First-principles data

We ran r2SCAN meta-GGA on interstitial-type H defect near the boundary of non-crystalline HfO<sub>2</sub> on non-crystalline InGa<sub>3</sub>Zn<sub>2</sub>O<sub>8</sub> (0.6 Å into the amorphous InGa3Zn2O8 from interface 2, bonded to 1 O at charge +1, bonded to 1 Ga + 1 Hf at charge -1) (remark: one site in one model; shallow levels aren't counted) and found that its stable charge across the gap of amorphous InGa3Zn2O8 is 1 e.